With PBEsol, we obtain for Si: the Si(001) surface with 1 B, 1 P and 3 H added, and 1 Si removed, structure 754ccd a net change in energy since the start of -1.41 eV.